Calculated properties

Au5Al3 (#123) by r²SCAN => elastic constant (C11) 155 GPa, elastic constant (C12) 130 GPa, elastic constant (C13) 117 GPa, elastic constant (C33) 267 GPa, elastic constant (C44) 37.3 GPa, elastic constant (C66) 17.9 GPa
C5H11MnNO6 (#9) by r²SCAN+U+rVV10 => gap slope with pressure -163 meV/GPa, calculated gap slope with log volume 3.97 eV, calculated least direct gap slope with log volume 3.79 eV, log moment slope with log volume 0.02, hydrostatic bulk modulus 24.3 GPa